First-principles data

arsenic dangling bond with two Ga back-bond neighbors near the interface between Al<sub>2</sub>O<sub>3</sub> and As-terminated GaAs(001), 0.7 Å into the GaAs from interface 1, the upper As-terminated (001) face of GaAs against Al2O3, total charge +1, reaction: As-H + H in a bond of the channel → bare As + H2
functional: hybrid DFT (HSE06)
remark: one path at one site in one model; the bonds that change differ from those named; an end point may not be fully relaxed; the path dips below its start; the reactants have a lower arrangement; not checked against measurements
energy of the initial structure minus the summed energies of a lone neutral dangling bond, a gas-phase H<sub>2</sub> molecule and a hole at the GaAs VB maximum: -0.09 eV

Ga3≡As• dangling bond near the HfO<sub>2</sub>/GaAs(110) interface, 1.2 Å into the GaAs from interface 2, the lower (110) face of GaAs against HfO2, total charge +1, reaction: among the atoms of As-H + H on an anion, a step that breaks As-H and O-H and forms As-H and As-H
functional: HISS
remark: one path at one site in one model; not checked against measurements
energy of the initial structure minus the summed energies of a lone neutral dangling bond, a gas-phase H<sub>2</sub> molecule and a hole at the GaAs VB maximum: -0.91 eV